| Compound | Symmetry | Method | Calculated bandgap [eV] |
|---|---|---|---|
| Ti4C3N | R-3m | DFT (r2SCAN) | 0.0 |